Calculated properties

Q: What does RPBE give for Pb5S4Se in I-4m2 (remark: doubtful)?
A: The hole eff. mass (directional harmonic avg.) is 0.675 m_e.

Q: What does PBEsol give for BaPbF4 in R-3m, rhombohedral (remark: doubtful)?
A: The hole eff. mass (directional harmonic avg.) is 7.703 m_e.

Task: estimate the GFN1-xTB (tight binding) result for 33R-silicon carbide (ε_[11-20] = +1.5%, uniaxial).
Answer: hole eff. mass (directional harmonic avg.) 0.883 m_e
Experiment gives unstrained SiC (phase not stated) a hole mass of 1 m_e.

Task: estimate the PBEsol+D3 result for InSbSe3 in R3m, rhombohedral (ε_biax = +0.75% in the (0001) plane).
Answer: hole eff. mass (directional harmonic avg.) 0.270 m_e, elastic strain energy 0.812 meV atom⁻¹ and direction-averaged in-plane stress σip (positive for tension) 0.680 GPa

Task: estimate the PBEsol result for Li8PbO6 (octalithium plumbate) in R-3, rhombohedral (remark: doubtful).
Answer: hole eff. mass (directional harmonic avg.) 1.708 m_e

Q: What does PBEsol give for Ba2PbTiO6 in Pmm2, orthorhombic (under uniaxial strain of -3.6% in the [100] direction, other dimensions fixed) (remark: doubtful)?
A: The hole eff. mass (directional harmonic avg.) is 2.282 m_e.

Task: estimate the LAK result for ScAlO3 in R3 (R3 order with 62% unlike pairs) (remark: doubtful).
Answer: hole eff. mass (directional harmonic avg.) 1.422 m_e

Q: What does PBEsol give for ordered InSe0.25S0.75 in Pm, monoclinic?
A: The hole eff. mass (directional harmonic avg.) is 0.314 m_e, the GH is 19.98 GPa, the Young's modulus (Voigt–Reuss–Hill average) is 49.77 GPa, the polycrystalline Poisson's ratio ν (Hill average) is 0.245 and the longitudinal wave velocity of the polycrystalline aggregate is 3.268 km s⁻¹.

Task: estimate the PBE result for CaHfO3 in Pm-3m (on the lattice of CaTiO3) (remark: doubtful).
Answer: hole eff. mass (directional harmonic avg.) 1.143 m_e

Task: estimate the PBEsol result for YLuSi2O7 in C2/c, monoclinic.
Answer: hole eff. mass (directional harmonic avg.) 2.586 m_e and total energy with respect to the C2-ordered phase 1.654 meV atom⁻¹

Q: What does LDA give for ordered Cd0.25Zn0.75O in Cm, monoclinic (remark: doubtful: the gap is so narrow that the bands may be inverted)?
A: The hole eff. mass (directional harmonic avg.) is 0.178 m_e.

Task: estimate the BLYP result for GeTiO4 in F-43m, cubic (using the GeSiO4 cell parameters) (remark: doubtful).
Answer: hole eff. mass (directional harmonic avg.) 2.335 m_e

Task: estimate the GLLB-SC result for ordered Cd0.5Zn0.5Te in Cm, monoclinic (ε_biax = -1.5% in the (001) plane).
Answer: hole eff. mass (directional harmonic avg.) 0.229 m_e

Q: What does PBEsol give for PbBi2TiO6 in R3 (-1% biaxial strain in the (0001) plane)?
A: The hole eff. mass (directional harmonic avg.) is 1.051 m_e, the elastic strain energy is 1.655 meV atom⁻¹ and the direction-averaged in-plane stress σip (positive for tension) is -1.686 GPa.

Task: estimate the PBEsol result for alpha-germanium nitride (ε_biax = +1% in the (10-10) plane) (remark: doubtful).
Answer: hole eff. mass (directional harmonic avg.) 1.378 m_e

Q: What does mBJ give for cubic zirconia (P = 2.5 GPa)?
A: The hole eff. mass (directional harmonic avg.) is 0.768 m_e.

Task: estimate the PBE+U result for HfZrTi2O8 in Pm, monoclinic (remark: doubtful).
Answer: hole eff. mass (directional harmonic avg.) 2.748 m_e

Task: estimate the PBE+D3(BJ) result for orthorhombic ZnSiN2 in Pna21.
Answer: hole eff. mass (directional harmonic avg.) 1.181 m_e

Q: What does PBEsol give for VCoSi in F-43m, cubic (ε_biax = -1% in the (001) plane)?
A: The hole eff. mass (directional harmonic avg.) is 0.661 m_e, the elastic strain energy is 3.130 meV atom⁻¹ and the direction-averaged in-plane stress σip (positive for tension) is -3.852 GPa.

Task: estimate the PBEsol result for ZrGeSi2O8 in C2/m (+1.6% biaxial strain in the (001) plane).
Answer: hole eff. mass (directional harmonic avg.) 1.526 m_e, elastic strain energy 5.844 meV atom⁻¹ and direction-averaged in-plane stress σip (positive for tension) 6.280 GPa

Task: estimate the TPSS result for ordered Mg0.5Zn0.5O in Cm, monoclinic (ε_[010] = -1.2%, uniaxial) (remark: doubtful).
Answer: hole eff. mass (directional harmonic avg.) 0.866 m_e

Task: estimate the LDA result for SrCaSn2O6 in Imm2, orthorhombic (remark: doubtful).
Answer: hole eff. mass (directional harmonic avg.) 1.944 m_e

Task: estimate the LDA result for a 2D slab of ordered GeSe0.5Te0.5 (uniaxially strained in-plane by +2%, normal to a shortest lattice vector, remaining dimensions unchanged).
Answer: hole eff. mass (directional harmonic avg.) 0.217 m_e

Task: estimate the r²SCAN+D3(BJ)-ATM result for MgHfSi2O7 in C2 (+1.2% biaxial strain in the (010) plane) (remark: doubtful).
Answer: hole eff. mass (directional harmonic avg.) 2.493 m_e